4H-SiC, Mo_i, 4H polytype, charge +3, spin 3/2, about C3v symmetry, nucleus: Si with 4 C at 1.84 to 1.99 Å and 1 Mo at 2.55 Å, 2.55 Å from the atom with the most spin, mean of 3 alike | DD-PBE0 on HSE06 geometries (remark: the ground state is unsure; the isotropic part lacks core polarization) | isotropic HFCC of ²⁹Si 3.99 MHz | axial component b of the ²⁹Si hyperfine tensor (A∥ = a + 2b) 0.09 MHz
quartz (SiO2) [P3221], (Zr_Si + Ga_Si) complex, charge 0, spin 1/2, about C1 symmetry, nucleus: Si with 4 O at 1.60 to 1.62 Å, 3.46 Å from the atom with the most spin | DD-PBE0 on HSE06 geometries (remark: HSE06, which gave the structure, may spread the hole too far; the isotropic part lacks core polarization) | isotropic HFCC of ²⁹Si 4.44 MHz | axial component b of the ²⁹Si hyperfine tensor (A∥ = a + 2b) -0.44 MHz
diamond cubic Si [Fd-3m], Be on Si's site, charge -1, spin 1/2, about Cs symmetry, nucleus: Si with 1 Be at 2.21 Å and 3 Si at 2.35 to 2.38 Å, 3.64 Å from the atom with the most spin, mean of 2 alike | DD-PBE0 on HSE06 geometries (remark: probably depends on the cell's size; the isotropic part lacks core polarization) | isotropic HFCC of ²⁹Si -7.25 MHz | axial component b of the ²⁹Si hyperfine tensor (A∥ = a + 2b) -3.45 MHz
β-Si3N4, Se_N, charge -2, spin 1/2, on the N site with 3 Si at a mean 1.74 Å, about C1 symmetry, nucleus: Si with 4 N at 1.69 to 1.75 Å, 5.53 Å from the atom with the most spin | PBEsol on HSE06 geometries (remark: this charge is never the stable one; the isotropic part lacks core polarization) | isotropic HFCC of ²⁹Si -22.7 MHz | axial component b of the ²⁹Si hyperfine tensor (A∥ = a + 2b) -1.04 MHz
ZrSiO4 [I41/amd], Al on Si's site next to Y on Zr's site, charge -1, spin 1/2, about Cs symmetry, nucleus: Si with 4 O at 1.62 to 1.63 Å, 3.41 Å from the atom with the most spin | PBEsol on HSE06 geometries (remark: the isotropic part lacks core polarization) | isotropic HFCC of ²⁹Si 2.48 MHz | axial component b of the ²⁹Si hyperfine tensor (A∥ = a + 2b) -0.20 MHz
BN [F-43m], Si on B's site next to a vacancy of N, charge 0, spin 1, about C3v symmetry, nucleus: Si with 3 N at 1.85 Å and 3 B at 2.18 Å, part of the defect and with the most spin | PBEsol on HSE06 geometries (remark: the isotropic part lacks core polarization) | isotropic HFCC of ²⁹Si 17.8 MHz | axial component b of the ²⁹Si hyperfine tensor (A∥ = a + 2b) 12.0 MHz
AlN (aluminum nitride), (Si_Al + Li_Al) complex, charge 0, spin 1/2, about C1 symmetry, nucleus: Si with 4 N at 1.71 to 1.80 Å, part of the defect, 3.78 Å from the atom with the most spin | r2SCAN on HSE06 geometries (remark: the isotropic part lacks core polarization) | isotropic HFCC of ²⁹Si 1.34 MHz | axial component b of the ²⁹Si hyperfine tensor (A∥ = a + 2b) -0.24 MHz
zinc-blende SiGe [F-43m], Zn_Si, an ordered alloy, charge -1, spin 1/2, about Cs symmetry, nucleus: Si with 4 Ge at 2.40 Å, 6.02 Å from the atom with the most spin, mean of 2 alike | PBEsol on HSE06 geometries (remark: probably depends on the cell's size; the isotropic part lacks core polarization) | isotropic HFCC of ²⁹Si -4.08 MHz | axial component b of the ²⁹Si hyperfine tensor (A∥ = a + 2b) -1.55 MHz
monoclinic HfO2, (Si_Hf + In_Hf) complex, charge 0, spin 1/2, about C1 symmetry, nucleus: Si with 5 O at 1.67 to 1.84 Å, part of the defect, 1.73 Å from the atom with the most spin | PBEsol on HSE06 geometries (remark: a lower, rearranged state exists; the isotropic part lacks core polarization) | isotropic HFCC of ²⁹Si 17.6 MHz | axial component b of the ²⁹Si hyperfine tensor (A∥ = a + 2b) -0.46 MHz
hafnon (HfSiO4), (P_Si + N_O) complex, charge -1, spin 1/2, about C1 symmetry, nucleus: Si with 4 O at 1.61 to 1.63 Å, 3.65 Å from the atom with the most spin | HSE06 (remark: this charge is never the stable one; the isotropic part lacks core polarization) | isotropic HFCC of ²⁹Si -0.71 MHz | axial component b of the ²⁹Si hyperfine tensor (A∥ = a + 2b) -1.00 MHz
sinoite (Si2N2O), (N_O + C_N) complex, charge +1, spin 1/2, about C1 symmetry, nucleus: Si with 1 O at 1.62 Å and 3 N at 1.72 to 1.76 Å, 5.57 Å from the atom with the most spin | r2SCAN on HSE06 geometries (remark: the isotropic part lacks core polarization) | isotropic HFCC of ²⁹Si -8.81 MHz | axial component b of the ²⁹Si hyperfine tensor (A∥ = a + 2b) -0.98 MHz
GaN (gallium nitride), (Si_Ga + Ca_Ga) complex, charge +1, spin 1/2, about C1 symmetry, nucleus: Si with 4 N at 1.73 to 1.80 Å, part of the defect, 5.36 Å from the atom with the most spin | PBEsol on HSE06 geometries (remark: the isotropic part lacks core polarization) | isotropic HFCC of ²⁹Si 0.57 MHz | axial component b of the ²⁹Si hyperfine tensor (A∥ = a + 2b) -0.07 MHz